Computed values

With HSE06, we obtain for Mg2O3V (space group #139) a largest atomic magnetic moment of 2.17 μ_B, a μ_0M_s of 0.00 T and a ferromagnetic stabilization energy relative to the lowest competing magnetic order of -214 meV per magnetic atom. Experimentally, P4S7 (P21/c) has a formation enthalpy of -257.4 kJ/mol (298 K). Calculations on α-tetraphosphorus heptasulfide with r2SCAN+rVV10 yield a ΔEf of -0.2 eV atom⁻¹. Calculations on the (10-14) facet of CHfNTi (space group #160) with r2SCAN yield a r²SCAN adsorption energy of O of -0.332 eV. With r2SCAN+rVV10, we obtain for the (10-13) facet of BrI2K3 (space group #164) a surface energy of 0.2 J m⁻². Calculations on the (001) facet of Cu3Ti5 (space group #123) with RPBE yield a hydrogen adsorption energy calculated with the RPBE functional of -0.57 eV. With RPBE, we obtain for La5Sb4Te (space group #71) an oxygen adsorption energy calculated with the RPBE functional of -0.60 eV, an energy of adsorption of CO (GGA-RPBE) of -0.38 eV and a ΔE_O* − ΔE_CO* from RPBE of -0.22 eV. Calculations on barium chlorapatite (Ba5(PO4)3Cl) with HSE06 yield a net magnetization of 0.0 μB/atom. With RPBE, we obtain for the (001) facet of hafnium silicon selenide (space group #129) (remark: on (001), next to Hf and Se) an Ea(H2(g) dissociative adsorption, RPBE) of 2.40 eV, an ETS for H2 dissociation in RPBE of 2.40 eV and a DFT-RPBE energy of side-by-side H2 dissociation products of 2.15 eV. Calculations on CuZn18W17N36 (space group P3m1) with r2SCAN (remark: the magnetic order is undecided) yield a largest atomic magnetic moment of 0.17 μ_B, a μ_0M_s of 0.02 T and a ferromagnetic stabilization energy relative to the lowest competing magnetic order of 1 meV per magnetic atom. Calculations on Au2PdSe (space group #63) (face: (0 0 1)) with r2SCAN (remark: on (001)) yield a potential of zero charge (r2SCAN) of 0.48 V and a double-layer capacitance (r2SCAN) of 12.5 μF/cm². Calculations on SiC3P4O12N8H20 (space group P1) with HSE06+D3 yield a calculated E_gap of 4.9 eV. With r2SCAN, we obtain for the (102) facet of Cu4KSe3 (space group #123) a surface energy of 0.2 J m⁻².